Simulation summary

* orthorhombic GeSiO4 (#65), [100] axis strained uniaxially by +1.5%: PBE0@PBE theoretical band gap 5.72 eV
* trigonal PbSiBi2 (#156): r2SCAN meta-GGA theoretical band gap 0.00 eV
* W4S5Te3 (Pm), at 4 GPa: HSE06@PBE (remark: doubtful: the step to a band edge, which was taken from another method's bands, may not hold here) theoretical band gap 0.78 eV
* HfZrNb2O8 (Cm): DFT (PBE) average volume per atom 13.9 Å³/atom